Y2NiSi3 (space group No. 69) by r2SCAN → compression modulus 112 GPa